Computed values

Task: estimate the r2SCAN+rVV10//rev-vdW-DF2 result for the Mo(acac)3* → Mo(acac)2* + acac* step on molybdenum (110) bearing 4.6 adsorbed CH3 per nm² (1.75 nm² cell, acac: acetylacetonate) (remark: the same calculation in rev-vdW-DF2 missed its lab check on clean surfaces' barriers; it binds differently on the clean surface).
Answer: energy of the transition state less that on the clean surface, both relative to the gas 4.05 eV

Task: estimate the r2SCAN ΔSCF on r2SCAN+rVV10 geometries result for an O atom (in C8H10O2Ru; bonded to C; the lower in binding energy of 2 such) of the adsorbed product of the step Ru(dmbd)(CO)3 → Ru(dmbd)(CO)2* + CO* (dmbd = 2,3-dimethylbutadiene) on O-covered Pt(111) (0.25 ML, fcc sites, 2×2) (0.94 nm⁻² coverage) (remark: not checked against measurements; the program warned about the relaxation's electronic state; the product may have lower forms).
Answer: core-level O 1s binding-energy shift (relative to O bonded to C in gaseous Ru(dmbd)(CO)3, after adding the adsorbate-free surface's work function) -2.30 eV, initial-state part of the O 1s shift (relative to O bonded to C in gaseous Ru(dmbd)(CO)3, after adding the adsorbate-free surface's work function) 0.21 eV and final-state (screening) part of the O 1s shift (relative to O bonded to C in gaseous Ru(dmbd)(CO)3, after adding the adsorbate-free surface's work function) -2.51 eV

Task: estimate the r2SCAN+rVV10 result for the band of the Si-O stretch of O bonded to Hf and Si (the lower in wavenumber of 2 such; 3 modes per cell) at the reacting site after the step O-H* + (O)2Hf(NEtMe)2* → (O)3Hf(NEtMe)* + HNEtMe (earlier: Hf(NEtMe)4 binds at O-H and loses NEtMe as HNEtMe, then the grafted group loses NEtMe as HNEtMe to another O-H) on amorphous SiO2 surface with 4.1 OH groups per nm² (lateral cell size 1.5 nm²) (remark: such values missed their lab check in r2SCAN+rVV10; one small patch, and a learned potential made the glass; the product may have lower forms).
Answer: harmonic wavenumber (intensity-weighted mean) 965 cm-1 and harmonic wavenumber with D in place of H 904 cm-1

Q: What does DFT (r2SCAN) give for an In atom (neighbours O at 2.09, 2.10, 2.14, 2.21 and 2.22 Å; nearest metal Ga at 2.99 Å; 3.76 Å from the defect) at an O vacancy with one H 3.1 Å away (charge 0; as H on metal; the missing O was bonded to 1 In, 1 Ga and 1 Zn; the metals nearest to the vacant site are In at 1.7 Å, Zn at 2.2 Å, Zn at 3.2 Å, In at 3.4 Å and Ga at 3.4 Å) in low-density a-InGaZnO4 model with ρ = 4.75 g·cm⁻³ (remark: a learned potential made the glass; this form is never the stable one in HSE06)?
A: The net s spin on the atom (in its PAW sphere) is 0.004 electrons, the net p spin on the atom (in its PAW sphere) is 0.002 electrons and the net d spin on the atom (in its PAW sphere) is 0.000 electrons.

Q: What does r2SCAN+rVV10 give for the band of the bend of CH bonded to two C and Ir (mixed with the bend of CH bonded to two C and Pt; the 2nd highest in wavenumber of 6 such; one mode per cell) at the reacting site after the step Pt(MeCp)Me3 → Pt(MeCp)Me2* + Me* on bare Ir(111) (1.0 nm² cell) (remark: other bonds also changed, which the equation doesn't show; the product may have lower forms)?
A: The share of the named motion in the band is 44 %.

Task: estimate the DFT (r2SCAN) result for an O atom (bonded to 2 In and 1 Ga; 2.58 Å from the defect) at an O vacancy with one H 3.4 Å away (charge -1; as H on metal; the missing O was bonded to 3 In and 1 Ga; the metals nearest to the vacant site are In at 1.5 Å, In at 2.0 Å, Ga at 2.2 Å, In at 3.3 Å and Ga at 3.6 Å) in amorphous In-Ga oxide (In:Ga = 1:1) (remark: such values missed their lab check; a learned potential made the glass; metals trap two of the electrons, and in HSE06 such forms are almost never as stable as charge +1).
Answer: quadrupole coupling C_Q of ¹⁷O 4.34 MHz and field-gradient asymmetry η 0.81

Q: What does r2SCAN+rVV10 on r2SCAN geometries give for the recoil ejection of O from the surface of initially bare Al(111), then modified (added O: 21.8 per nm²) (kick along the outward normal to the O atom, which has 3 O-Al bonds to the surface and is outermost, 0.83 nm² cell at 0 K) (remark: the same calculation in r2SCAN missed its lab check on differences between elements' cohesive energies)?
A: The frozen-atom removal energy (to take neutral O far away with every atom frozen) is 9.63 eV.

Task: estimate the ωB97M-V//r2SCAN+rVV10 result for SiH2Cl2 on the SrO-terminated, hydroxylated tetragonal SrTiO3(001) surface (3.3 nm⁻² OH bridging two Sr atoms, 3.3 nm⁻² lattice OH) (coverage 0.83 per nm², reacted: split into SiH2Cl (on O and Sr) and Cl (on Sr), 1 Si-Cl bond opened) (remark: not checked against measurements; the real surface's reconstruction is left out; the surface is metastable, as it has a lower form; other products may be lower).
Answer: reactive adsorption energy from the gas (negative if exothermic) -2.73 eV

Q: What does LAK on r2SCAN geometries give for an O atom (bonded to 1 In and 2 Ga; 2.74 Å from the defect) at an O vacancy holding two H (charge 0; as two H on metals; the missing O was bonded to 1 In, 1 Ga and 1 Zn; nearest metals Ga at 1.8 Å, Zn at 1.9 Å, In at 2.2 Å, Ga at 3.2 Å and Ga at 3.5 Å) in a-In–Ga–Zn–O with cation ratio In:Ga:Zn = 3:2:1 (remark: such values missed their lab check; a learned potential made the glass)?
A: The quadrupole coupling C_Q of ¹⁷O is 4.88 MHz.

Q: What does hybrid DFT (HSE06) give for the H_i-Si_Ga associate in hexagonal gallium nitride (net magnetization 1 μB (q = +1), 0 μB (q = 0)) (remark: one charge is never the lowest (negative U); the pair isn't bound at some charges; such barriers missed their lab check, and real ones can be far lower)?
A: The classical capture barrier from the configuration-coordinate curves (electron capture at charge +1) is 0.10 eV, the Marcus capture barrier (electron capture at charge +1) is 0.11 eV and the Marcus capture barrier (hole capture at charge 0) is 0.00 eV.

Q: What does transition-state theory on RPBE with PBEsol's prefactor give for a single Ru adatom at an A step (with a square microfacet), with Si in every third site of its edge, of Ru(0001) (remark: the same calculation in r2SCAN+rVV10 missed its lab check on barriers; functionals disagree on its spin; the added element's arrangement is assumed; the prefactor is assumed, and may be tenfold off)?
A: The rate per path of descending the step by exchange (25 °C) is 1e+06 s⁻¹, the rate per path of descending the step by exchange (100 °C) is 2.1e+07 s⁻¹, the rate per path of descending the step by exchange (250 °C) is 6.4e+08 s⁻¹ and the rate per path of descending the step by exchange (400 °C) is 4.3e+09 s⁻¹.

Q: What does DFT (PBEsol) give for TiSi2 (Strukturbericht C54), (101) twin boundary, Mn on Si site (one solute per 0.80 nm² of boundary, lattice parameters ordered a < b < c) (remark: not checked against measurements)?
A: The segregation energy from a substitutional site in bulk TiSi2 (negative if bound) (most stable site) is -0.79 eV.

Q: What does ωB97X-D3(BJ) give for the transition state of the gas-phase ligand exchange Al(CH3CH(CH3)O)(CH3)2 + GeH4 → AlH(CH3)2 + GeH3OCH(CH3)2 (singlet path)?
A: The Ge-O distance (forming bond) is 2.04 Å and the Ge-O Mayer bond order (forming bond) is 0.42.

Q: What does r2SCAN on HSE06 geometries give for F on C's site next to Si on C's site in 4H-SiC (P63mc) (4H polytype, charge 0, spin 1/2, on the quasi-cubic site of C and the quasi-cubic site of C, about C1 symmetry, nucleus: Si with 3 C at 1.86 to 1.88 Å, with the most spin)?
A: The net spin on the atom (in its Voronoi cell) is 0.418 electrons.

Task: estimate the DFT (r2SCAN) result for O_i at the a-SiO2/a-InGaZnO4 interface (model no. 2) (4.0 Å into the amorphous InGaZnO4 from interface 2, bonded to 2 In + 1 Zn at charge +1, bonded to 2 In + 1 Zn at charge -2, Fermi level at the VBM of amorphous InGaZnO4, against O2 molecules) (remark: one site in one model; the defect moves or rebonds away from this site; not converged with the cell's size; its depth differs with its charge; not checked against measurements).
Answer: formation energy (charge -1) 1.74 eV

Task: estimate the DFT (PBEsol) result for a free-standing 1 nm diameter [100] nanowire of cobalt (Fm-3m, no. 225) (26 atoms/cell, 300 K, I ∥ wire axis) (remark: not checked against measurements; a lower magnetic state may have been missed).
Answer: ballistic conductance 12.3 G₀, ballistic conductance per cross-sectional area 1.23 ×10¹⁵ S/m², ratio to the bulk's ballistic conductance per area 0.703, ratio to the bulk's conductivity (at the same constant relaxation time) 0.689 and share of the ballistic conductance in the majority spin channel 44 %

Q: What does hybrid DFT (HSE06) give for Mg on Al's site next to O on N's site in wurtzite AlN (P63mc) (charge +1, spin 1/2, about Cs symmetry, nucleus: Al with 4 N at 1.87 to 1.91 Å, 1.91 Å from the atom with the most spin)?
A: The quadrupole coupling eQVzz/h of ²⁷Al is 5.37 MHz, the field-gradient asymmetry η is 0.14, the net spin on the atom (in its Voronoi cell) is -0.001 electrons, the net s spin on the atom (in its PAW sphere) is -0.003 electrons, the net p spin on the atom (in its PAW sphere) is -0.003 electrons and the net d spin on the atom (in its PAW sphere) is 0.005 electrons.

Q: What does DFT (r2SCAN) give for the oxygen vacancy with an added hydrogen atom near the interface of Al2O3 deposited on GaN(0001) (interface 1, GaN (0001) (Ga face)/amorphous Al2O3, d = 1.1 Å into the Al2O3) (remark: one site in one model; includes a wider rearrangement of the stack; a lower structure may be missing; not checked against measurements)?
A: The binding energy (positive if bound) relative to a free H atom (Fermi level at mid-gap of GaN) is 2.90 eV.

Q: What does rev-vdW-DF2 give for H2 adsorbed on Si-terminated IrSi(011) (b < a < c) precovered with 8.9 Cl nm⁻² (simulation cell of 1.57 nm² in the surface plane)?
A: The net Bader charge on the adsorbate is 0.06 e, the work function change on adsorption is -0.04 eV and the highest harmonic wavenumber of the adsorbate is 2786 cm-1.

Task: estimate the HISS result for an O vacancy near the interface of amorphous SiO2 on β-Ga2O3(-201) (2.9 Å into the β-Ga2O3 from interface 1, total charge 0, reaction: the O vacancy + H2 → 2 H on its cations) (remark: one path at one site in one model; not checked against measurements).
Answer: forward barrier 0.49 eV, reverse barrier 1.74 eV and reaction energy (final less initial state) -1.24 eV

Q: What does HISS give for H_i defect in amorphous In-Mg oxide, cation ratio In:Mg = 5:1 (mean of the samples) (remark: a learned potential made the glass; not checked against measurements; some of its traps are shallow in r2SCAN, and may ionise in a larger cell)?
A: The transition level below conduction band (+1/-1, between each charge's most stable site) is -0.67 eV.

Q: What does PBEsol on HSE06 geometries give for the Nb_Hf-F_O associate in monoclinic hafnium oxide (P2_1/c, no. 14) (charge 0, spin 1, on the O site with 3 Hf at a mean 2.08 Å, about C1 symmetry, nucleus: Hf with 7 O at 2.04 to 2.26 Å, 3.33 Å from the atom with the most spin) (remark: hardly checked against measurements for such a metal; the isotropic part lacks core polarization)?
A: The isotropic ¹⁷⁷Hf hyperfine coupling a is 4.71 MHz and the axial ¹⁷⁷Hf hyperfine coupling b (A∥ = a + 2b) is -0.06 MHz.

Task: estimate the hybrid DFT (HSE06) result for Ru on Zr's site in PbZrO3 (Pbam) (remark: less sure for a partly filled d or f shell; the host's gap is unsure).
Answer: transition level above valence band (+1/0) 1.41 eV, transition level below conduction band (+1/0) 2.52 eV, transition level above valence band (0/-1) 2.12 eV, transition level below conduction band (0/-1) 1.81 eV, transition level above valence band (-1/-2) 2.66 eV and transition level below conduction band (-1/-2) 1.26 eV

Q: What does HSE06 ΔSCF on r2SCAN geometries give for P on Si's site next to interstitial H in HfSiO4 (I41/amd) (charge 0, atom: P with 1 H at 1.39 Å and 4 O at 1.61 to 1.67 Å, part of the defect) (remark: such values missed their lab check, which had only other elements)?
A: The core-level P 2p binding-energy shift (relative to P on Si's site at charge +1) is -1.47 eV.

Q: What does G0W0@ωB97X-D3(BJ)//ωB97X-D3(BJ) give for gaseous NbI2 (name: niobium diiodide) (remark: not checked against measurements)?
A: The binding energy of occupied level 1 (counted from the highest, with levels of like energy grouped) is 8.4 eV, the binding energy of occupied level 2 (counted from the highest, with levels of like energy grouped) is 8.5 eV, the binding energy of occupied level 3 (counted from the highest, with levels of like energy grouped) is 10.1 eV, the binding energy of occupied level 4 (counted from the highest, with levels of like energy grouped) is 10.4 eV, the binding energy of occupied level 5 (counted from the highest, with levels of like energy grouped) is 10.6 eV and the binding energy of occupied level 6 (counted from the highest, with levels of like energy grouped) is 11.9 eV.

Task: estimate the HSE06-D3(BJ)//r2SCAN+rVV10 result for the reaction O-TaCl4* + H2O → O-TaCl3(OH)* + HCl (co-reactant's ligand exchange; following O-H* + TaCl5 → O-TaCl4* + HCl; the grafted Ta is bonded to two O of the surface; one surface proton has also moved) on hydroxylated (0001) slab of hexagonal La2O3 bearing 10.0 OH per square nanometer of surface (1.20 nm² slab cell) (remark: not checked against measurements).
Answer: reaction energy (from the separated reactants to the separated products) 0.37 eV, reaction energy (from the separated reactants to the separated products, at the best site found) 0.29 eV, reaction energy (from the separated reactants to the adsorbed products, before desorption) -0.11 eV and desorption energy of the gaseous product 0.48 eV

Q: What does ωB97M-V//ωB97X-D3(BJ) give for the gas-phase dissociation Zr(NCO)(NMe2)3⁻ → Zr(NMe2)3⁻ + NCO (remark: not checked against measurements)?
A: The dissociation energy at 0 K is 5.42 eV.

Q: What does r2SCAN+rVV10 give for the reaction O-AlMe(OiPr)* + H2O → O-Al(OH)(OiPr)* + CH4 (co-reactant's ligand exchange; following O-H* + AlMe2(OiPr) → O-AlMe(OiPr)* + CH4; the grafted Al is bonded to two O and one OH of the surface) on hydroxylated m-ZrO2(001) (7.5 bridging OH nm⁻²) (periodic cell with a 1.07 nm² cross section)?
A: The change in the cell's outward dipole (after the step, with any gaseous product gone, from the surface before the step) is 0.33 e Å.

Task: estimate the hybrid DFT (HSE06) result for the N_O-Ga_Al associate in theta-alumina (most stable geometry for each charge state) (remark: the supercell may bias an open shell's anisotropy; not checked against measurements).
Answer: lowest principal value of the elastic dipole (positive if it expands the crystal) (charge 0) 3.7 eV, middle principal value of the elastic dipole (positive if it expands the crystal) (charge 0) 6.9 eV and highest principal value of the elastic dipole (positive if it expands the crystal) (charge 0) 7.1 eV

Task: estimate the LAK on r2SCAN geometries result for an O atom (bonded to 2 In and 2 Zn; 3.72 Å from the defect) at interstitial H (charge -1; as a hydroxyl; nearest metals In at 2.4 Å, In at 2.7 Å, In at 2.8 Å, In at 2.8 Å and Zn at 3.2 Å) in amorphous indium-zinc oxide (5:1 In:Zn) (remark: such values missed their lab check; a learned potential made the glass; it may ionize in a larger cell; metals trap two of the electrons, and in HSE06 such forms are almost never as stable as charge +1; includes a lasting rearrangement of the glass).
Answer: quadrupole coupling C_Q of ¹⁷O 2.17 MHz

Task: estimate the r2SCAN+rVV10 result for a β-Si3N4(10-10) slab with 4.5 HBr adsorbed per nm² of its initially bare face (lateral cell area of 1.32 nm²) (remark: a rebuilt layer, which a real surface needn't reach).
Answer: mean Bader charge before the modification (surface Si bonded to 1 Br of the added atoms) 3.12 e, mean Bader charge after the modification (surface Si bonded to 1 Br of the added atoms) 3.10 e, mean length of the intact back bonds to N before the modification (surface Si bonded to 1 Br of the added atoms) 1.666 Å and mean length of the intact back bonds to N after the modification (surface Si bonded to 1 Br of the added atoms) 1.722 Å

Q: What does DFT (r2SCAN) give for an As vacancy with added NH near the interface of Al2O3 on cation-terminated In0.5Ga0.5As(001) (2.0 Å into In0.5Ga0.5As from interface 1 (cation-terminated top (001) face of In0.5Ga0.5As, in contact with Al2O3)) (remark: one site in one model; shallow levels aren't counted)?
A: The stable charge across the gap of In0.5Ga0.5As is 1 e.